Simulation summary

wurtzite-structure AlN with 16.7% of its cation sites occupied by Y, (0001) film, +2% biaxial strain, one Al₄₀Y₈N₄₈ SQS by r2SCAN+rVV10 => density 3.646 g cm⁻³, effective polar phonon frequency perpendicular to c 573 cm⁻¹, effective polar optical phonon frequency parallel to the c axis 499 cm⁻¹
solid C16H48SSi8 (SMILES C[Si](C)(C)[Si]1([Si](C)(C)C)S[Si]([Si](C)(C)C)([Si](C)(C)C)[Si](C)(C)[Si]1(C)C), molecular crystal, space group P2/c, 2 formula units per primitive cell by rev-vdW-DF2 => density 1.062 g cm⁻³, unit cell dimension along the unique axis 8.629 Å
Pca2₁ Hf₀.₅Zr₀.₅O₂ with Al on 6.25% and Ta on 6.25% of the cation sites, (001) film, -2% biaxial strain, one Hf₁₄Zr₁₄Al₂Ta₂O₆₄ SQS by r2SCAN+rVV10 => density 8.412 g cm⁻³, effective polar phonon frequency 328 cm⁻¹
wurtzite-structure GaN with 8.33% of its cation sites occupied by B, (0001) film, -1% biaxial strain, one Ga₄₄B₄N₄₈ SQS by r2SCAN+rVV10 => density 6.170 g cm⁻³, effective polar phonon frequency perpendicular to c 586 cm⁻¹, effective polar optical phonon frequency parallel to the c axis 545 cm⁻¹
monoclinic Hf₀.₅Zr₀.₅O₂, space group P21/c, with Ce substituted on 6.25% of the cation sublattice, epitaxially strained to the (111) plane of the polar phase at +1% biaxial strain, in its own lowest-energy orientation, single Hf₁₅Zr₁₅Ce₂O₆₄ SQS by r2SCAN+rVV10 => density 8.262 g cm⁻³, effective polar phonon frequency 332 cm⁻¹
Hf₀.₅Zr₀.₅O₂ (monoclinic, P21/c), epitaxially strained to the (111) plane of the polar phase at 0% biaxial strain, in its own lowest-energy orientation, single Hf₁₆Zr₁₆O₆₄ SQS by r2SCAN+rVV10 (remark: the monoclinic phase is strongly distorted) => density 7.850 g cm⁻³, effective polar phonon frequency 286 cm⁻¹
t-phase ZrO₂ (space group P42/nmc), epitaxial constraint: polar phase (101), biaxial strain -1%, orientation chosen by lowest energy for this phase by r2SCAN+rVV10 => density 6.154 g cm⁻³, effective polar phonon frequency 227 cm⁻¹
wurtzite Al0.75Sc0.25N with Ca on 2.08% of the cation sites and Hf on 2.08% of the cation sites, stress-free, one quasi-random Al34Sc12HfCaN48 cell by r2SCAN+rVV10 => density 3.553 g cm⁻³, effective polar phonon frequency perpendicular to c 614 cm⁻¹, effective polar optical phonon frequency parallel to the c axis 505 cm⁻¹
tetragonal (P42/nmc) phase of Hf₀.₅Zr₀.₅O₂ doped with Sb on 18.8% of cation sites, with 4.69% of the O sites vacant for charge compensation, zero stress, one Hf₁₃Zr₁₃Sb₆O₆₁ special quasirandom structure (SQS) by r2SCAN+rVV10 (remark: the tetragonal cell is distorted, and is tetragonal only on average) => density 7.892 g cm⁻³
wurtzite AlN with As on 4.17% of the anion sites, stress-free, Al48N46As2 cell by r2SCAN+rVV10 => density 3.367 g cm⁻³, effective polar phonon frequency perpendicular to c 656 cm⁻¹, effective polar optical phonon frequency parallel to the c axis 592 cm⁻¹
wurtzite AlN with Zn on 16.7% of the cation sites and Si on 16.7% of the cation sites, (0001) film at -2% biaxial strain, one quasi-random Al32Zn8Si8N48 cell by r2SCAN+rVV10 => density 3.918 g cm⁻³, effective polar phonon frequency perpendicular to c 673 cm⁻¹, effective polar optical phonon frequency parallel to the c axis 629 cm⁻¹
hydrogenated amorphous silicon, with 10% H by r2SCAN+rVV10 (remark: a learned potential made the glass) => density 2.16 g cm⁻³